DFT results

When F on O's site next to Hf on Si's site in α-quartz SiO2 [P3221] (charge +1, C1 symmetry, local vibrational mode: the only one found about its light atoms, mainly a stretch of Si-F, in a phonon gap) is calculated with r²SCAN (remark: its lab check passed, but had no case like this; further local modes may be missing), the change in harmonic wavenumber when one silicon-28 atom 1.58 Å from the defect's fluorine is replaced by silicon-30 is -13.9 1/cm.
When an oxygen–oxygen defect pair (O_C–O_C) in 4H-silicon carbide [P6₃mc, #186] (4H polytype, charge 0, C1 symmetry, local vibrational mode: the 2nd highest of 2, in a phonon gap) is calculated with r²SCAN (remark: its lab check passed, but had no case like this), the harmonic isotopic frequency shift on replacing ¹⁶O with ¹⁸O at both O sites of the defect is -11.2 1/cm.